Simulation summary

NH$_{3}$ on ethylbenzene-modified Mo(110) (1.7 ethylbenzene molecules nm⁻²), 1.75 nm² cell, PhEt: ethylbenzene by rev-vdW-DF2 (remark: this method missed its lab check on clean surfaces; the search may have missed a lower arrangement of the layer; the clean surface's cell may differ in width) -> ΔE$_{ads}$ relative to the clean surface (positive = weaker adsorption) 0.27 eV